Calculated properties

Calculations on Sr2Pd4ZnIn3 [P-4m2] with r²SCAN yield a CIELAB lightness L* of 86, a color coordinate a* of -4, a CIE b* of 18 and a C*ab of 18. Calculations on MgAgGa [Pmma] with r²SCAN yield a CIELAB lightness L* of 91, a color coordinate a* of 0.00, a CIE b* of -1 and a C*ab of 1. Calculations on AlMgSr2 [P4/mmm, no. 123] with r²SCAN yield a CIELAB lightness L* of 82, a color coordinate a* of -1, a CIE b* of 2 and a C*ab of 3. With r2SCAN+rVV10, we obtain for NiBaSb2 [Cmcm, no. 63] a CIELAB lightness L* of 73, a color coordinate a* of 1, a CIE b* of 3 and a C*ab of 3. With r²SCAN, we obtain for Ru2WV [P4/mmm, no. 123] a CIELAB lightness L* of 83, a color coordinate a* of 0.00, a CIE b* of 0.00 and a C*ab of 1. With r²SCAN, we obtain for AlZn3Sr [I4mm, no. 107] a CIELAB lightness L* of 86, a color coordinate a* of -9, a CIE b* of 14 and a C*ab of 16. Calculations on Mg2HfPd3 [Cmmm] with r²SCAN yield a CIELAB lightness L* of 76, a color coordinate a* of 4, a CIE b* of 12 and a C*ab of 12. Calculations on AuPt3La2As4 [P-4m2, no. 115] with r²SCAN yield a CIELAB lightness L* of 74, a color coordinate a* of -3, a CIE b* of -1 and a C*ab of 3.